Calculated properties

m-HfO2, (Nb_Hf + In_Hf) complex, charge +1, spin 1/2, about C1 symmetry, nucleus: O with 2 Hf at 2.14 to 2.23 Å and 1 In at 2.21 Å, with the most spin; r2SCAN on HSE06 geometries; ¹⁷O nuclear quadrupole coupling e²Qq/h: -11.6 MHz; atomic spin population (Voronoi partitioning): 0.709 electrons
amorphous Ga-Zn-O with Ga:Zn = 1:2, O atom (neighbours Ga at 1.84 Å (which has 4 O), Zn at 1.89 Å (4 O), Ga at 1.90 Å (4 O); 2.04 Å from the defect) at an O vacancy (charge +2; the missing O was bonded to 1 Ga and 2 Zn; nearest metals Zn at 1.9 Å, Ga at 2.2 Å, Zn at 2.6 Å, Ga at 3.2 Å and Ga at 3.9 Å); r2SCAN with a full core hole (remark: such values missed their lab check; a learned potential made the glass; includes a lasting rearrangement of the glass); shift in the O K-edge absorption threshold with respect to the same atom without the defect: 0.87 eV; defect-induced shift of the same atom's O K-edge absorption centroid: 0.08 eV
alpha-TeO2 in P41212, No. 92, point defect Bi_Te; r2SCAN with HSE06 band edges (remark: a charge may not be stable; a further charge may be stable; this method missed its lab check); maximum stable charge state: 1 e; lowest stable charge state: -1 e
the reaction MoF6* + Si(CH3)3* → MoF5* + SiF(CH3)3* on Mo(110); RPBE//rev-vdW-DF2 (remark: this method puts whole depositions too far uphill; an adsorbed state has a lower form, perhaps behind a barrier); reaction energy for separately adsorbed reactants and products: -1.68 eV
diffusion of subsurface N toward the stepped Rh(211) surface, the most weakly bound atom of an adsorbed layer of 9.9 N atoms/nm² (7 per cell), with the others left on the surface, from its most stable site 2.15 to 4.3 Å deep to that up to 2.15 Å deep; rev-vdW-DF2 + harmonic transition-state theory (remark: not checked against measurements; metastable, as a structure with another adatom moved lies lower; a whole plane shifted sideways, so it may depend on the slab's size); log₁₀(k/s⁻¹) at 200 °C: 3.2; log₁₀(k/s⁻¹) at 300 °C: 4.9; log₁₀(k/s⁻¹) at 400 °C: 6.1
WO3 in P21/c, Ba on W's site, in the growth that favours it most, with chemical potentials relative to the elements of -6.87 eV for Ba and -5.96 eV for W; r2SCAN with HSE06 band edges (remark: not converged with the cell's size; not checked against measurements); formation energy at the VBM for charge state 0: 7.49 eV; formation energy at the VBM for charge state -1: 9.72 eV; formation energy at the VBM for charge state -2: 10.95 eV; formation energy at the VBM for charge state -3: 13.59 eV; formation energy at the VBM for charge state -4: 15.39 eV; formation energy ΔEf with the Fermi level at the center of the bandgap: 7.49 eV
hexagonal La2O3, (V_O + Al_La) complex, charge 0, at a 4-fold site of O, C1 but nearly Cs symmetry, local vibrational mode: the 2nd highest of 2; r²SCAN (remark: its lab check passed, but had no case like this; may lie within the host's longitudinal optical band); ω_harm: 579 cm⁻¹; harmonic LVM frequency with one ¹⁶O located 1.85 Å from the defect Al replaced by ¹⁸O: 566 cm⁻¹
bare a-Al2O3 surface, B atom (in BCl2; bonded to 2 Cl, and to 2 O of the surface) of reacted BCl3 (split into BCl2 (on Al and O) and Cl (on Al)), coverage 0.90 per nm²; r2SCAN ΔSCF on r2SCAN+rVV10 geometries (remark: its lab check passed, but had no case like this; one small patch, and a learned potential made the glass; other products may be lower); B 1s core-level binding energy (CLBE, from the surface's pre-adsorption vacuum level, aligned to one measured peak): 199.26 eV
reaction Ni(dmap)2* → Ni(CH3N(CH3)CH2C(CH3)O)(dmap)* + H* on Al/Ni-terminated NiAl(110) precovered with 7.3 CH3 per nm², 1.64 nm² cell, dmap: 1-dimethylamino-2-propoxide; harmonic transition-state theory on RPBE//rev-vdW-DF2 (remark: may be too fast, as any rise to the separated fragments isn't counted; the reactant is unbound in this method, so this means little); base-10 logarithm of the forward reaction rate constant in s⁻¹ at 200 °C: -7.4; base-10 logarithm of the forward reaction rate constant in s⁻¹ at 300 °C: -3.8; base-10 logarithm of the forward reaction rate constant in s⁻¹ at 400 °C: -1.3
gaseous P(SMe)3, name: tris(methanethiolato)phosphine; binary-encounter-Bethe (BEB) theory on G0W0 levels//ωB97X-D3(BJ) (remark: this method missed its lab check); peak electron-impact TICS: 26.0 Å²
a-InGaZnO (In:Ga:Zn = 1:4:1), O atom (bonded to 2 Ga and 1 Zn at 1.87 to 1.93 Å), defect-free, quenched sample 3; HSE06 on r2SCAN geometries (remark: such values missed their lab check; a learned potential made the glass; the sign means little, as η is near 1); ¹⁷O quadrupolar coupling constant C_Q: 4.68 MHz
a-InGaZnO (In:Ga:Zn = 1:1:4), O vacancy holding one H (charge 0; as H on metal; the missing O was bonded to 1 Ga and 2 Zn; nearest metals Zn at 1.7 Å, Ga at 1.8 Å, Zn at 2.1 Å, Zn at 3.1 Å and Zn at 3.2 Å); HSE (remark: not checked against measurements; a learned potential made the glass; it may ionize in a larger cell); excess energy over the mean of the next higher and next lower charge states (positive means never the ground state): 0.78 eV